First-principles data

Bi<sub>2</sub>Sb<sub>2</sub>STe<sub>5</sub> in Cm, 2D slab, layer number N = 1 by SCAN → computed band gap 0.7 eV